Simulation summary

r2SCAN meta-GGA gives the (010) MoVLiO₆ surface [Cm, no. 8] a surface energy of 0.54 J/m2.

r2SCAN meta-GGA predicts that the (001) Pt₄Si surface [P4/nmm, no. 129] has a surface energy of 1.84 J/m2.

r2SCAN meta-GGA predicts that the (001) Sm₂BaO₄ surface [Pnma, no. 62] has a surface energy of 0.84 J/m2.

r2SCAN+rVV10 predicts that the (111) EuKAsSe₃ surface [P2₁/c, no. 14] has a surface energy of 0.38 J/m2.

r2SCAN meta-GGA predicts that the (110) SnZn₁₆Si₁₆Sb₃₁ surface [C2, no. 5] has a surface energy of 0.65 J/m2.

r2SCAN meta-GGA predicts that the (230) In₄Rh₂Sc₅ surface [Pbam, no. 55] has a surface energy of 1.43 J/m2.

r2SCAN meta-GGA gives the (0001) CrGe₂ surface [P6₂22, no. 180] a surface energy of 0.76 J/m2.

r2SCAN meta-GGA gives the (011) PdNi₇Si₈ surface [P1̄, no. 2] (no spin) a surface energy of 1.78 J/m2.